HgZnTe2 in I-42d, at 3 GPa by N12 → lowest optical phonon at the zone centre (negative if imaginary) 25.43 cm⁻¹